Simulation summary

[DFT (PBEsol)] Li2CaMgBr5Cl (P1): average ε∞ = 3.438, direction-averaged n(0) = 1.854
[DFT (PBEsol)] Rb2SeCl4IBr (I4mm): average ε∞ = 4.300, direction-averaged n(0) = 2.074, double refraction (ne − no) = 0.245
[r2SCAN+D3(BJ)-ATM] Cs2CaTeS (Ima2): average ε∞ = 3.528, direction-averaged n(0) = 1.878
[DFT (r2SCAN)] Lu2Nb2S3O5 (P1): average ε∞ = 6.782, direction-averaged n(0) = 2.604
[DFT (PBEsol)] AgAcPb2Se4 (I4/mmm), with the lattice vectors of NaAcPb2Se4 (remark: doubtful): average ε∞ = 14.77, direction-averaged n(0) = 3.843
[DFT (PBEsol)] Cs2Sn2Br2Cl3I (Amm2) (remark: doubtful): average ε∞ = 6.040, direction-averaged n(0) = 2.458
[DFT (PBEsol)] Cs2K2OAt2 (I4/mmm), with the lattice vectors of Cs2Rb2OAt2 (remark: doubtful): average ε∞ = 3.304, direction-averaged n(0) = 1.818
[DFT (PBEsol)] Sr2ScSbO6 (R-3): average ε∞ = 4.283, direction-averaged n(0) = 2.070, double refraction (ne − no) = -0.021